DFT results

fluorinated monoclinic HfO2(001), with 7.6 bridging F per nm², recoil ejection of O from the surface, kick 25° from the outward normal at a random open azimuth to the O atom, which has 2 O-Hf bonds to the surface and lies 0.21 Å below the highest atom, 1.06 nm² cell at 0 K / r2SCAN / mean length of its O-Hf bonds to the surface (before the kick) 1.94 Å / Bader charge of the kicked O (before the kick) -1.17 e / mean Bader charge of the Hf bonded to it (before the kick) 2.65 e